First-principles data

crystal	case	method	isotropic ¹³C hyperfine coupling a [MHz]	axial ¹³C hyperfine coupling b (A∥ = a + 2b) [MHz]	net spin on the atom (in its Voronoi cell) [electrons]
4H-SiC	Be incorporated on the Si sublattice paired with S incorporated on the C sublattice, 4H polytype, charge +1, spin 1/2, on the hexagonal site of Si and the quasi-cubic site of C, about C1 symmetry, nucleus: C with 3 Si at 1.87 Å and 1 Be at 2.08 Å, with the most spin	DD-PBE0 on HSE06 geometries	36.7	39.1	0.406
cubic diamond (C)	Sn-vacancy complex, charge -1, spin 1/2, about C2h symmetry, nucleus: C with 4 C at 1.52 to 1.55 Å, 2.41 Å from the atom with the most spin, mean of 4 alike	DD-PBE0 on HSE06 geometries	6.80	1.63	0.011